First-principles data

At the r²SCAN level, CdBiS2I (space group C2/m) (remark: without LO-TO splitting) shows a highest Γ-point phonon frequency of 302 cm^-1.
At the HSE level, zinc hexafluorostannate (space group R-3) (remark: without LO-TO splitting) shows a highest Γ-point phonon frequency of 636 cm^-1.